DFT results

PBEsol run on NZnZr2 (Cmcm) finished: formation energy = -1.1 eV per atom
r2SCAN+rVV10 run on Ge2O7SrZr (C2) finished: formation energy = -2.7 eV per atom